Computed values

Cu3Au-type Ir3Hf
functional: DFT-r2SCAN
unscreened plasma energy of free electrons: 6.05 eV
lowest plasmon: 10.33 eV
sunlight absorbed by an opaque piece: 41 %
daylight through a 10 nm film: 24 %
mean interband ε2 from 800 to 2500 nm: 33

Ru4CrTi3 (P4/mmm)
functional: DFT-r2SCAN
nearest neighbours (Cr–Ru): 2.63 Å
nearest neighbours (Ti–Ru): 2.63 Å

Na3Si3N5 (P-1)
functional: r²SCAN shifted to the HSE06 gap
refractive index at long wavelengths: 1.87
electronic permittivity: 3.48
refractive index at 589 nm: 1.90
birefringence at long wavelengths: 0.058
birefringence at 589 nm: 0.061
Abbe number: 39

Zr3Hf3Sc (P63/m)
functional: DFT-r2SCAN
electrons per atom (filled shells, Sc 3d): 1.8
band centre from the Fermi level (filled shells, Sc 3d): -1.24 eV
electrons per atom (filled shells, Hf 5d): 3.0
band centre from the Fermi level (filled shells, Hf 5d): -1.57 eV
electrons per atom (filled shells, Zr 4d): 3.1
band centre from the Fermi level (filled shells, Zr 4d): -1.39 eV

Y (R-3m)
functional: DFT-r2SCAN
net moment: 0.00 μB per atom

Ir8YLa3 (R3m)
functional: DFT-r2SCAN
electrons per atom (filled shells, Ir 5d): 7.9
band centre from the Fermi level (filled shells, Ir 5d): -2.78 eV

In2Se (P-3m1)
functional: r²SCAN+rVV10
mean Bader basin volume (In): 25.1 Å³
mean Bader basin volume (Se): 29.7 Å³

Al2RhNiLa (P4/nmm)
functional: DFT-r2SCAN
quadrupole coupling size (Ni): 4.07 MHz
highest NQR line (Ni): 2.04 MHz
field gradient Vzz (Rh): 11.8 ×10²¹ V/m²
field gradient's asymmetry (Rh): 0.00

RbMnN3O6 (R3)
functional: r²SCAN+U
mean Bader charge (Rb): 0.91 e
mean Bader charge (Mn): 1.55 e
mean Bader charge (N): 0.45 e
mean Bader charge (O): -0.64 e

NiTa4Ge (P4/mcc)
functional: DFT-r2SCAN
nearest neighbours (Ge–Ge): 2.48 Å
nearest neighbours (Ni–Ni): 2.48 Å
nearest neighbours (Ta–Ni): 2.59 Å

La6PSe5 (C2/m)
functional: r²SCAN+rVV10
elastic constant (C11): 126 GPa
elastic constant (C12): 41.1 GPa
elastic constant (C13): 59.8 GPa
elastic constant (C22): 125 GPa
elastic constant (C23): 59.9 GPa
elastic constant (C33): 105 GPa

La2Pd2Ge (C2/c)
functional: DFT-r2SCAN
reflectance (450 nm): 43 %
reflectance (550 nm): 52 %
reflectance (633 nm): 54 %
reflectance (650 nm): 54 %